DFT results

Ca2TiPd3As4 (P-4m2) / r²SCAN / field gradient Vzz (Ca): 0.74 ×10²¹ V/m² / field gradient's asymmetry (Ca): 0.22 / quadrupole coupling size (Ca): 0.726 MHz / highest NQR line (Ca): 0.155 MHz / field gradient Vzz (Ti): 1.64 ×10²¹ V/m² / field gradient's asymmetry (Ti): 0.00
rubidium potassium gallium iodide RbK₂GaI₄ (P2/m, monoclinic) / r2SCAN+rVV10 / field gradient Vzz (Rb): -0.87 ×10²¹ V/m² / field gradient's asymmetry (Rb): 0.26 / quadrupole coupling size (Rb): 2.81 MHz / highest NQR line (Rb): 1.42 MHz / field gradient Vzz (Ga): 0.25 ×10²¹ V/m² / field gradient's asymmetry (Ga): 0.66
cesium zinc hydride CsZnH₃ (P2₁/c, monoclinic) / r²SCAN / field gradient Vzz (Cs): -4.23 ×10²¹ V/m² / field gradient's asymmetry (Cs): 0.70 / quadrupole coupling size (Cs): 0.351 MHz / highest NQR line (Cs): 0.071 MHz / field gradient Vzz (Zn): 10.6 ×10²¹ V/m² / field gradient's asymmetry (Zn): 0.72
La2CrPdAs2O2 (P-4m2) / r²SCAN / field gradient Vzz (La): 6.75 ×10²¹ V/m² / field gradient's asymmetry (La): 0.26 / quadrupole coupling size (La): 33.6 MHz / highest NQR line (La): 7.16 MHz / field gradient Vzz (Cr): 0.53 ×10²¹ V/m² / field gradient's asymmetry (Cr): 0.00
intermetallic V₂Ni₉Al (P4/mmm, tetragonal) / r²SCAN / field gradient Vzz (V): 1.25 ×10²¹ V/m² / field gradient's asymmetry (V): 0.00 / quadrupole coupling size (V): 1.57 MHz / highest NQR line (V): 0.337 MHz / field gradient Vzz (Al): 0.06 ×10²¹ V/m² / field gradient's asymmetry (Al): 0.00
Mg2RhIn2 (Ibam) / r²SCAN / field gradient Vzz (In): -12.9 ×10²¹ V/m² / field gradient's asymmetry (In): 0.15 / quadrupole coupling size (In): 241 MHz / highest NQR line (In): 40.1 MHz
Sr2RhAgC (P4/mmm) / r²SCAN / field gradient Vzz (Ag): -1.16 ×10²¹ V/m² / field gradient's asymmetry (Ag): 0.00 / field gradient Vzz (C): -5.26 ×10²¹ V/m² / field gradient's asymmetry (C): 0.00
intermetallic ScRuGa₅ (P4/mmm, tetragonal) / r²SCAN / field gradient Vzz (Sc): -1.53 ×10²¹ V/m² / field gradient's asymmetry (Sc): 0.00 / quadrupole coupling size (Sc): 8.15 MHz / highest NQR line (Sc): 1.75 MHz / field gradient Vzz (Ru): 0.96 ×10²¹ V/m² / field gradient's asymmetry (Ru): 0.00
Sc4RuGa (P4/mmm) / r²SCAN / field gradient Vzz (Ru): 2.78 ×10²¹ V/m² / field gradient's asymmetry (Ru): 0.00 / quadrupole coupling size (Ru): 31.0 MHz / highest NQR line (Ru): 9.29 MHz / field gradient Vzz (Ga): -5.59 ×10²¹ V/m² / field gradient's asymmetry (Ga): 0.00
intermetallic La₈Ir₅Cu (I4̄, tetragonal) / r²SCAN / field gradient Vzz (Cu): -5.55 ×10²¹ V/m² / field gradient's asymmetry (Cu): 0.00 / quadrupole coupling size (Cu): 29.5 MHz / highest NQR line (Cu): 14.8 MHz
francium rubidium bismuth bromide Fr₂RbBiBr₆ (P2₁/c, monoclinic) / r2SCAN+rVV10 / field gradient Vzz (Fr): -6.60 ×10²¹ V/m² / field gradient's asymmetry (Fr): 0.65 / field gradient Vzz (Rb): -1.40 ×10²¹ V/m² / field gradient's asymmetry (Rb): 0.83 / quadrupole coupling size (Rb): 4.52 MHz / highest NQR line (Rb): 2.51 MHz
intermetallic TaRu₂Pd (P4/mmm, tetragonal) / r²SCAN / field gradient Vzz (Ta): -3.21 ×10²¹ V/m² / field gradient's asymmetry (Ta): 0.00 / quadrupole coupling size (Ta): 246 MHz / highest NQR line (Ta): 52.7 MHz / field gradient Vzz (Ru): -1.08 ×10²¹ V/m² / field gradient's asymmetry (Ru): 0.73
intermetallic Ca₃AuSn₂ (P4/mmm, tetragonal) / r²SCAN / field gradient Vzz (Sn): -23.3 ×10²¹ V/m² / field gradient's asymmetry (Sn): 0.00
Mn6Fe6GeSi3 (R-3m) / r²SCAN / field gradient Vzz (Ge): 0.24 ×10²¹ V/m² / field gradient's asymmetry (Ge): 0.00 / quadrupole coupling size (Ge): 1.14 MHz / highest NQR line (Ge): 0.191 MHz
Sc₄SiSe₂ (Cmcm, orthorhombic) / r²SCAN / field gradient Vzz (Si): 3.24 ×10²¹ V/m² / field gradient's asymmetry (Si): 0.57 / field gradient Vzz (Se): -3.02 ×10²¹ V/m² / field gradient's asymmetry (Se): 0.04
intermetallic SrMgZn₂In (Imm2, orthorhombic) / r²SCAN / field gradient Vzz (Sr): 2.66 ×10²¹ V/m² / field gradient's asymmetry (Sr): 0.32 / quadrupole coupling size (Sr): 19.6 MHz / highest NQR line (Sr): 3.24 MHz / field gradient Vzz (Mg): 1.02 ×10²¹ V/m² / field gradient's asymmetry (Mg): 0.66
Y4PdTe2Se (P2/m) / r2SCAN+rVV10 / field gradient Vzz (Se): -1.50 ×10²¹ V/m² / field gradient's asymmetry (Se): 0.13
calcium lanthanum telluride CaLa₂Te₃ (P3̄m1, trigonal) / r2SCAN+rVV10 / field gradient Vzz (Ca): 0.13 ×10²¹ V/m² / field gradient's asymmetry (Ca): 0.00 / quadrupole coupling size (Ca): 0.133 MHz / highest NQR line (Ca): 0.028 MHz / field gradient Vzz (La): -0.30 ×10²¹ V/m² / field gradient's asymmetry (La): 0.00
yttrium rhodium germanide Y₃Rh₂Ge₃ (Cmcm, orthorhombic) / r²SCAN / field gradient Vzz (Rh): 8.55 ×10²¹ V/m² / field gradient's asymmetry (Rh): 0.06
intermetallic MnRhPtIn (I4̄m2, tetragonal) / r²SCAN / field gradient Vzz (In): -1.94 ×10²¹ V/m² / field gradient's asymmetry (In): 0.00 / quadrupole coupling size (In): 36.3 MHz / highest NQR line (In): 6.05 MHz
ferrous perrhenate (FeRe₂O₈) (C2/m, monoclinic) / r2SCAN+U+rVV10 / field gradient Vzz (Fe): 18.8 ×10²¹ V/m² / field gradient's asymmetry (Fe): 0.12 / field gradient Vzz (Re): 8.91 ×10²¹ V/m² / field gradient's asymmetry (Re): 0.95 / quadrupole coupling size (Re): 418 MHz / highest NQR line (Re): 111 MHz
intermetallic CaInGa₂ (P4/mmm, tetragonal) / r²SCAN / field gradient Vzz (Ca): -0.55 ×10²¹ V/m² / field gradient's asymmetry (Ca): 0.00 / quadrupole coupling size (Ca): 0.540 MHz / highest NQR line (Ca): 0.116 MHz / field gradient Vzz (In): 5.34 ×10²¹ V/m² / field gradient's asymmetry (In): 0.00
potassium plutonium titanium sulfide K₃Pu₂TiS₆ (C2/m, monoclinic) / r²SCAN / field gradient Vzz (Ti): 5.48 ×10²¹ V/m² / field gradient's asymmetry (Ti): 0.25 / quadrupole coupling size (Ti): 32.7 MHz / highest NQR line (Ti): 6.96 MHz
intermetallic Zr₂Pd₄ZnAl (P3̄m1, trigonal) / r²SCAN / field gradient Vzz (Zr): -6.77 ×10²¹ V/m² / field gradient's asymmetry (Zr): 0.00 / quadrupole coupling size (Zr): 28.8 MHz / highest NQR line (Zr): 8.65 MHz / field gradient Vzz (Zn): 6.55 ×10²¹ V/m² / field gradient's asymmetry (Zn): 0.00